Calculated properties

When VRh3In2 (space group P4/mmm, tetragonal) is calculated with r²SCAN, the EFG V_zz (V) is 2.12 ×10²¹ V/m², the η of the EFG at V is 0.75, the V quadrupolar coupling constant C_Q (absolute value) is 2.67 MHz, the highest nuclear quadrupole resonance frequency of vanadium is 0.539 MHz, the EFG V_zz (In) is -5.24 ×10²¹ V/m² and the η of the EFG at In is 0.04.
We ran r²SCAN on In4Ga4Sn (space group I4/mmm, tetragonal) and found that its EFG V_zz (In) is 4.54 ×10²¹ V/m², its η of the EFG at In is 0.07, its In quadrupolar coupling constant C_Q (absolute value) is 84.7 MHz, its highest nuclear quadrupole resonance frequency of indium is 14.1 MHz, its EFG V_zz (Ga) is 3.69 ×10²¹ V/m² and its η of the EFG at Ga is 0.09.
We ran r2SCAN+rVV10 on BiNi2Te2 (space group P6_3/mmc, hexagonal) and found that its EFG V_zz (Bi) is 39.4 ×10²¹ V/m², its η of the EFG at Bi is 0.00, its Bi quadrupolar coupling constant C_Q (absolute value) is 402 MHz, its highest nuclear quadrupole resonance frequency of bismuth is 67.0 MHz, its EFG V_zz (Te) is 0.04 ×10²¹ V/m² and its η of the EFG at Te is 0.00.
When Hf3Ni4As4 (space group I-42m, tetragonal) is calculated with r²SCAN, the EFG V_zz (Ni) is -2.31 ×10²¹ V/m², the η of the EFG at Ni is 0.39, the Ni quadrupolar coupling constant C_Q (absolute value) is 9.04 MHz and the highest nuclear quadrupole resonance frequency of nickel is 4.63 MHz.
We ran r²SCAN on Ti2TaRu (space group P4/mmm, tetragonal) and found that its EFG V_zz (Ti) is 0.38 ×10²¹ V/m², its η of the EFG at Ti is 0.00, its Ti quadrupolar coupling constant C_Q (absolute value) is 2.27 MHz, its highest nuclear quadrupole resonance frequency of titanium is 0.487 MHz, its EFG V_zz (Ta) is 5.97 ×10²¹ V/m² and its η of the EFG at Ta is 0.00.
We ran r²SCAN on LiAg3Ru2O6 (space group C2/m, monoclinic) and found that its EFG V_zz (Li) is -0.05 ×10²¹ V/m², its η of the EFG at Li is 0.09, its Li quadrupolar coupling constant C_Q (absolute value) is 0.047 MHz, its highest nuclear quadrupole resonance frequency of lithium is 0.023 MHz, its EFG V_zz (Ru) is -13.3 ×10²¹ V/m² and its η of the EFG at Ru is 0.03.
When LaYPdSe3 (space group P2_1/m, monoclinic) is calculated with r²SCAN, the EFG V_zz (La) is 6.31 ×10²¹ V/m², the η of the EFG at La is 0.94, the La quadrupolar coupling constant C_Q (absolute value) is 31.4 MHz, the highest nuclear quadrupole resonance frequency of lanthanum is 6.09 MHz, the EFG V_zz (Y) is -1.97 ×10²¹ V/m² and the η of the EFG at Y is 0.65.
When Nb6MnRh (space group I4/mmm, tetragonal) is calculated with r²SCAN, the EFG V_zz (Mn) is -4.85 ×10²¹ V/m², the η of the EFG at Mn is 0.00, the Mn quadrupolar coupling constant C_Q (absolute value) is 38.7 MHz, the highest nuclear quadrupole resonance frequency of manganese is 11.6 MHz, the EFG V_zz (Rh) is -4.16 ×10²¹ V/m² and the η of the EFG at Rh is 0.00.
We ran r²SCAN on Y4Rh3Ga16 (space group P4/mmm) and found that its EFG V_zz (Y) is 2.31 ×10²¹ V/m² and its η of the EFG at Y is 0.61.
When LaYPd4Sn2 (space group P-6m2, hexagonal) is calculated with r²SCAN, the EFG V_zz (La) is -6.61 ×10²¹ V/m², the η of the EFG at La is 0.00, the La quadrupolar coupling constant C_Q (absolute value) is 32.9 MHz, the highest nuclear quadrupole resonance frequency of lanthanum is 7.06 MHz, the EFG V_zz (Y) is -3.75 ×10²¹ V/m² and the η of the EFG at Y is 0.00.
When K4PuO6 (space group R-3c, rhombohedral) is calculated with r²SCAN, the EFG V_zz (O) is 6.46 ×10²¹ V/m², the η of the EFG at O is 0.02, the O quadrupolar coupling constant C_Q (absolute value) is 4.00 MHz and the highest nuclear quadrupole resonance frequency of oxygen is 1.20 MHz.
When CsRb2ZnH5 (space group I4/mcm, tetragonal) is calculated with r²SCAN, the EFG V_zz (Cs) is -5.31 ×10²¹ V/m², the η of the EFG at Cs is 0.00, the Cs quadrupolar coupling constant C_Q (absolute value) is 0.441 MHz, the highest nuclear quadrupole resonance frequency of cesium is 0.094 MHz, the EFG V_zz (Rb) is -3.21 ×10²¹ V/m² and the η of the EFG at Rb is 0.00.
When MnWO4 (space group C2/c, monoclinic) is calculated with r2SCAN+U, the EFG V_zz (Mn) is 10.8 ×10²¹ V/m², the η of the EFG at Mn is 0.63, the Mn quadrupolar coupling constant C_Q (absolute value) is 86.1 MHz, the highest nuclear quadrupole resonance frequency of manganese is 24.2 MHz, the EFG V_zz (W) is 21.6 ×10²¹ V/m² and the η of the EFG at W is 0.85.
When LiAmTi2O6 (space group Pmc2_1, orthorhombic) is calculated with r²SCAN, the EFG V_zz (Li) is -0.129 ×10²¹ V/m², the η of the EFG at Li is 0.78, the Li quadrupolar coupling constant C_Q (absolute value) is 0.125 MHz, the highest nuclear quadrupole resonance frequency of lithium is 0.068 MHz, the EFG V_zz (Ti) is 2.47 ×10²¹ V/m² and the η of the EFG at Ti is 0.51.
We ran r2SCAN+rVV10 on Ba6In2OF (space group Fm-3m, cubic) and found that its EFG V_zz (F) is 0.00 ×10²¹ V/m².
We ran r²SCAN on Y2AuZn3Ga4 (space group P-4m2) and found that its EFG V_zz (Y) is 3.43 ×10²¹ V/m² and its η of the EFG at Y is 0.14.
We ran r²SCAN on Y2ZnTiO6 (space group R3) and found that its EFG V_zz (Zn) is 3.74 ×10²¹ V/m², its η of the EFG at Zn is 0.00, its Zn quadrupolar coupling constant C_Q (absolute value) is 11.0 MHz, its highest nuclear quadrupole resonance frequency of zinc is 3.31 MHz, its EFG V_zz (Ti) is 1.77 ×10²¹ V/m² and its η of the EFG at Ti is 0.00.
When AuGeBi (space group C2, monoclinic) is calculated with r2SCAN+rVV10, the EFG V_zz (Ge) is 7.02 ×10²¹ V/m², the η of the EFG at Ge is 0.18, the Ge quadrupolar coupling constant C_Q (absolute value) is 33.3 MHz, the highest nuclear quadrupole resonance frequency of germanium is 5.53 MHz, the EFG V_zz (Bi) is 13.0 ×10²¹ V/m² and the η of the EFG at Bi is 0.39.
When CdIr2Se4 (space group Fd-3m, cubic) is calculated with r²SCAN, the EFG V_zz (Cd) is 0.00 ×10²¹ V/m², the EFG V_zz (Se) is 0.08 ×10²¹ V/m² and the η of the EFG at Se is 0.00.
When C6H14ClNO3Zn (space group P-1, triclinic) is calculated with r2SCAN+rVV10, the EFG V_zz (N) is -9.17 ×10²¹ V/m², the η of the EFG at N is 0.01, the N quadrupolar coupling constant C_Q (absolute value) is 4.53 MHz, the highest nuclear quadrupole resonance frequency of nitrogen is 3.41 MHz, the EFG V_zz (Zn) is -5.40 ×10²¹ V/m² and the η of the EFG at Zn is 0.33.
When Sr3Sc2O5Cl2 (space group I4/mmm, tetragonal) is calculated with r²SCAN, the EFG V_zz (Sc) is 5.90 ×10²¹ V/m², the η of the EFG at Sc is 0.00, the Sc quadrupolar coupling constant C_Q (absolute value) is 31.4 MHz, the highest nuclear quadrupole resonance frequency of scandium is 6.72 MHz, the EFG V_zz (Cl) is 1.15 ×10²¹ V/m² and the η of the EFG at Cl is 0.00.
When HfZnGaAl (space group Pmmm, orthorhombic) is calculated with r²SCAN, the EFG V_zz (Hf) is 2.40 ×10²¹ V/m², the η of the EFG at Hf is 0.19, the Hf quadrupolar coupling constant C_Q (absolute value) is 196 MHz, the highest nuclear quadrupole resonance frequency of hafnium is 41.8 MHz, the EFG V_zz (Zn) is 4.95 ×10²¹ V/m² and the η of the EFG at Zn is 0.45.
We ran r²SCAN on MnAg4Au5 (space group P4/mmm) and found that its EFG V_zz (Mn) is 0.43 ×10²¹ V/m², its η of the EFG at Mn is 0.00, its Mn quadrupolar coupling constant C_Q (absolute value) is 3.44 MHz and its highest nuclear quadrupole resonance frequency of manganese is 1.03 MHz.
When C5H11CuNO7S (space group P2_1, monoclinic) is calculated with r2SCAN+rVV10, the EFG V_zz (N) is -6.95 ×10²¹ V/m², the η of the EFG at N is 0.58, the N quadrupolar coupling constant C_Q (absolute value) is 3.44 MHz, the highest nuclear quadrupole resonance frequency of nitrogen is 3.07 MHz, the EFG V_zz (Cu) is -15.0 ×10²¹ V/m² and the η of the EFG at Cu is 0.11.
We ran r²SCAN on CaPt3O4 (space group Pm-3n, cubic) and found that its EFG V_zz (Ca) is 0.00 ×10²¹ V/m², its EFG V_zz (O) is -13.8 ×10²¹ V/m², its η of the EFG at O is 0.00, its O quadrupolar coupling constant C_Q (absolute value) is 8.57 MHz and its highest nuclear quadrupole resonance frequency of oxygen is 2.57 MHz.
We ran r2SCAN+rVV10 on W2MoSe2S4 (space group P3m1, trigonal) and found that its EFG V_zz (Mo) is -8.17 ×10²¹ V/m², its η of the EFG at Mo is 0.00, its Mo quadrupolar coupling constant C_Q (absolute value) is 4.34 MHz and its highest nuclear quadrupole resonance frequency of molybdenum is 1.30 MHz.
When ordered Ag3In0.5Ga0.5 (space group R-3, rhombohedral) is calculated with r²SCAN, the EFG V_zz (Ga) is 8.46 ×10²¹ V/m², the η of the EFG at Ga is 0.01, the Ga quadrupolar coupling constant C_Q (absolute value) is 35.0 MHz and the highest nuclear quadrupole resonance frequency of gallium is 17.5 MHz.
We ran r²SCAN on LaRh2GaSi (space group P4/nmm, tetragonal) and found that its EFG V_zz (La) is 5.90 ×10²¹ V/m², its η of the EFG at La is 0.00, its La quadrupolar coupling constant C_Q (absolute value) is 29.4 MHz, its highest nuclear quadrupole resonance frequency of lanthanum is 6.30 MHz, its EFG V_zz (Ga) is -3.83 ×10²¹ V/m² and its η of the EFG at Ga is 0.00.
When ZrCrZn11 (space group C2/m, monoclinic) is calculated with r²SCAN, the EFG V_zz (Zr) is -4.94 ×10²¹ V/m², the η of the EFG at Zr is 0.47, the Zr quadrupolar coupling constant C_Q (absolute value) is 21.0 MHz, the highest nuclear quadrupole resonance frequency of zirconium is 6.06 MHz, the EFG V_zz (Cr) is -1.11 ×10²¹ V/m² and the η of the EFG at Cr is 0.80.
We ran r²SCAN on SrPt3Ag2 (space group P6/mmm, hexagonal) and found that its EFG V_zz (Sr) is 1.85 ×10²¹ V/m², its η of the EFG at Sr is 0.00, its Sr quadrupolar coupling constant C_Q (absolute value) is 13.6 MHz, its highest nuclear quadrupole resonance frequency of strontium is 2.27 MHz, its EFG V_zz (Ag) is -14.7 ×10²¹ V/m² and its η of the EFG at Ag is 0.00.
When La2PtAs (space group Cmcm, orthorhombic) is calculated with r2SCAN+rVV10, the EFG V_zz (As) is 1.24 ×10²¹ V/m², the η of the EFG at As is 0.91, the As quadrupolar coupling constant C_Q (absolute value) is 9.31 MHz and the highest nuclear quadrupole resonance frequency of arsenic is 5.26 MHz.
We ran r2SCAN+rVV10 on AgBi2F12 (space group P-1, triclinic) and found that its EFG V_zz (Ag) is -21.5 ×10²¹ V/m², its η of the EFG at Ag is 0.04, its EFG V_zz (Bi) is 13.7 ×10²¹ V/m², its η of the EFG at Bi is 0.73, its Bi quadrupolar coupling constant C_Q (absolute value) is 140 MHz and its highest nuclear quadrupole resonance frequency of bismuth is 22.2 MHz.